Simulation summary

At the HSE06 on r2SCAN geometries level, a metal with a share of the trapped electrons at interstitial H (charge -1; with two electrons trapped on metals) in non-crystalline In-Ga oxide of metal composition In:Ga = 2:1 (remark: such values missed their lab check; a learned potential made the glass; most sites may ionize in a larger cell; some sites aren't minima in HSE06; most sites include a lasting rearrangement of the glass; most sites are probably less stable than at charge +1) shows a mean abs(C_Q) of ⁷¹Ga for 10 sites with Ga as that atom of 18.3 MHz, a smallest magnitude of the ⁷¹Ga quadrupole coupling constant C_Q over 10 sites where the metal is Ga of 6.0 MHz, an absolute ⁷¹Ga C_Q (highest of 10 sites where that metal is Ga) of 33.8 MHz and a 1σ dispersion of the absolute quadrupole coupling constant C_Q of gallium-71 over 10 sites occupied by gallium of 8.9 MHz.

According to LAK on r2SCAN geometries, a metal with a share of the trapped electrons at an O vacancy (charge 0) in non-crystalline Ga-Zn oxide of metal composition Ga:Zn = 1:2 (remark: such values missed their lab check; a learned potential made the glass; some sites include a lasting rearrangement of the glass) has a mean abs(C_Q) of ⁷¹Ga for 27 sites with Ga as that atom of 20.7 MHz, a smallest magnitude of the ⁷¹Ga quadrupole coupling constant C_Q over 27 sites where the metal is Ga of 5.5 MHz, an absolute ⁷¹Ga C_Q (highest of 27 sites where that metal is Ga) of 30.9 MHz, a 1σ dispersion of the absolute quadrupole coupling constant C_Q of gallium-71 over 27 sites occupied by gallium of 7.4 MHz, a site-averaged size of the nuclear quadrupole coupling constant C_Q of ⁷¹Ga over 24 sites with 3 O neighbors of 21.0 MHz and a site-averaged size of the nuclear quadrupole coupling constant C_Q of ⁷¹Ga over 3 sites with 4 O neighbors of 18.0 MHz.

According to LAK on r2SCAN geometries, the nearest metal to an H on metal at an O vacancy holding one H (charge -1; with two electrons trapped on metals) in a-InGaZnO (In:Ga:Zn = 1:3:2) (remark: such values missed their lab check; a learned potential made the glass; some sites may ionize in a larger cell; some sites include a lasting rearrangement of the glass; most sites are probably less stable than at charge +1) has a mean abs(C_Q) of ⁷¹Ga for 15 sites with Ga as that atom of 19.7 MHz, a smallest magnitude of the ⁷¹Ga quadrupole coupling constant C_Q over 15 sites where the metal is Ga of 8.7 MHz, an absolute ⁷¹Ga C_Q (highest of 15 sites where that metal is Ga) of 31.9 MHz, a 1σ dispersion of the absolute quadrupole coupling constant C_Q of gallium-71 over 15 sites occupied by gallium of 7.5 MHz, a mean absolute ⁷¹Ga quadrupolar coupling constant C_Q for the 11 GaO_3H_1 sites of 21.4 MHz and a mean absolute ⁷¹Ga quadrupolar coupling constant C_Q for the 4 GaO_4H_1 sites of 15.1 MHz.